Simulation summary

| formula | space group | case | method | remark | result |
|---|---|---|---|---|---|
| (001)-oriented ZrCoSi surface | Pnma | 7.0 Å film | PET-OMat-S (machine-learned potential) | - | specific surface energy 2.2 J/m^2 |
| (010)-oriented AgCdAlTe3 surface | Cm | 8.9 Å film | r²SCAN+D4 | - | IP 5.5 eV |
| Fe4Si3Ge5 | C2 | - | DFT (PBEsol) | - | shear sound speed (polycrystalline) 3.330 km/s; Debye temperature (elastic) 443.6 K |
| Sn3Ge2Si7 | P3m1 | Al substituting for Si (site 7 of 7), 1 in 21 | r2SCAN meta-GGA | - | substitution energy 0.5 eV |
| (11-20)-oriented La2RuSi surface | R3m | 4.2 Å film | optB88-vdW | - | theoretical band-gap energy 0.0 eV |
| bcc Mo | - | silver substitutional (Ag_Mo), 1 in 32 | DFT-LDA | - | N(E) within ~0.4 eV of E_F 0.694 states/eV per atom |
| BaCaMgAu2 | I-4m2 | neutral gold vacancy (V_Au), 25-atom cell | r2SCAN meta-GGA | - | mean outward NN displacement Δr around the defect 0.071 Å; maximum host-atom displacement 0.225 Å |
| (010)-oriented InAl4As2Sb3 surface | Cm | 4.3 Å film | GW (G0W0 from PBE) | - | theoretical direct band gap 2.824 eV |
| Sc10Ge4N3 | I4/mmm | neutral nitrogen vacancy (V_N) (site 1 of 2), 34-atom cell | DFT (PBEsol) | - | N(E) within ~0.4 eV of E_F 0.690 states/eV per atom |
| YCu2Zn3 | P6/mmm | scandium dopant on an yttrium site (Sc_Y), 1 in 6 | HSE06 hybrid DFT | - | N(E) within ~0.4 eV of E_F 0.395 states/eV per atom |
| Bi2Sb2Se3Te3 | - | arsenic dopant on a selenium site (As_Se) (3-fold site) in a sheet, 1 in 6 | HSE06 hybrid DFT | doubtful: it includes the strain energy of another functional's geometry | substitution energy 1.3 eV |
| ScIrCoB2 | I-4m2 | neutral scandium vacancy (V_Sc), 25-atom cell | r²SCAN+rVV10 | - | N(E) within ~0.4 eV of E_F 0.461 states/eV per atom |
| (010)-oriented BaCu2Te2 surface | Pnma | 4.4 Å film | BEEF-vdW | - | IP 4.1 eV |
| Cu6InSi | Pmm2 | neutral hydrogen at an interstitial site (H_i), 32-atom cell, from the pure elements | MACE-MPA-0 (machine-learned potential) | - | defect formation enthalpy ΔH_f 0.5 eV |
| (110)-oriented MgNiN surface | P4/mmm | 8.8 Å film | r2SCAN meta-GGA | doubtful | E_vac − E_F 4.1 eV |
| Pt5Al | C2/m | - | DFT (PBEsol) | - | N(E) within ~0.2 eV of E_F 0.810 states/eV per atom; arithmetic mean of the Voigt and Reuss shear moduli 76.84 GPa; Hill-averaged Young's modulus 209.7 GPa; Poisson's ratio ν_H in the Hill approximation 0.364; speed of sound (longitudinal, polycrystalline) 4.381 km/s; shear sound speed (polycrystalline) 2.023 km/s |